According to r²SCAN+rVV10, the (010) surface of Ba5TeSe4 (Immm) (ending in Ba5TeSe4 over Ba5TeSe4) has a specific surface energy of 0.4 J/m^2.
According to r²SCAN, a (110)-oriented KAuS5 surface (Ibam) (top layer 2 S, then half a plane of K and S) has a specific surface energy of 0.1 J/m^2.
At the r²SCAN level, a (11-1)-oriented Ba8Ni6N7 surface (C2/c) (top layer half a plane of Ba, then BaNi and N) shows a specific surface energy of 0.7 J/m^2.
At the r²SCAN level, the (010) surface of olivine-type CaYGaO4 (Pnma) (ending in half a plane of Ca over O) shows a specific surface energy of 1.4 J/m^2.
At the r²SCAN level, the (010) surface of CrB-type SrSi (Cmcm) (ending in Sr over Si) shows a specific surface energy of 0.5 J/m^2.
At the r²SCAN level, a (100)-oriented Na2CuV2O4F6·2H2O surface (P21/c) (top layer F, then Na) shows a specific surface energy of 0.5 J/m^2.
At the r²SCAN+rVV10 level, a (001)-oriented BiScSe3 surface (P21/m) (top layer Se, then Bi) shows a specific surface energy of 0.4 J/m^2.
At the r²SCAN+U+rVV10 level, a (001)-oriented Rb2WBr6 surface (C2/m) (top layer RbBr3, then W) shows a specific surface energy of 0.2 J/m^2.
At the r²SCAN+rVV10 level, the (011) surface of ScPS4 (P-1) (ending in S over S, P and Sc) shows a specific surface energy of 0.2 J/m^2.
According to r²SCAN+U, the (100) surface of orthorhombic YFeO3 (Pnma) (ending in 2 O over Y) has a specific surface energy of 1.4 J/m^2.
At the r²SCAN level, a (20-1)-oriented YSc2 surface (C2/m) (top layer Y, then 2 Sc) shows a specific surface energy of 1.1 J/m^2.
According to r²SCAN, a (010)-oriented Y2Ti2O7 surface (C2/m) (top layer Y, then 2 O) has a specific surface energy of 1.4 J/m^2.
According to r²SCAN, the (110) surface of Cs2NaInF6 (Fm-3m) (ending in 2 F over Cs2NaInF2) has a specific surface energy of 0.4 J/m^2.
According to r²SCAN, a (100)-oriented C15 GdRh2 surface (top layer half a plane of Rh, then Gd) has a specific surface energy of 1.9 J/m^2.
According to r²SCAN, a (11-20)-oriented La2MgGeO6 surface (R-3) (top layer O, then O and O) has a specific surface energy of 1.3 J/m^2.
According to r²SCAN+rVV10, a (001)-oriented CaLaBi6 surface (P4/mmm) (top layer half a plane of CaBi, then 2 Bi) has a specific surface energy of 0.7 J/m^2.
At the r²SCAN level, the (010) surface of BaZnOS (Cmcm) (ending in S over Ba) shows a specific surface energy of 0.5 J/m^2.
At the r²SCAN level, a (20-1)-oriented Cs2PaF7 surface (C2/c) (top layer F, then F) shows a specific surface energy of 0.2 J/m^2.
At the r²SCAN level, a (001)-oriented Y2Hf2N3 surface (C2/m) (top layer Hf, then N) shows a specific surface energy of 1.8 J/m^2.
According to r²SCAN, a (001)-oriented Sn2Nb2O7 surface (C2/m) (top layer half a plane of Sn, then O) has a specific surface energy of 0.2 J/m^2.
According to r²SCAN, the (110) surface of Ca2ZnSi2O7 (P-421m) (ending in half a plane of Zn over 2 O) has a specific surface energy of 1.2 J/m^2.
At the r²SCAN+U level, a (110)-oriented Ba2MnSi2O7 surface (C2/c) (top layer O, then O and BaSi) shows a specific surface energy of 0.7 J/m^2.
At the r²SCAN level, a (10-10)-oriented Y10IrAl3 surface (P63/mmc) (top layer half a plane of Y, then Y) shows a specific surface energy of 1.1 J/m^2.
According to r²SCAN, the (111) surface of Co3S4 (Fd-3m) (ending in half a plane of Co over S) has a specific surface energy of 1.2 J/m^2.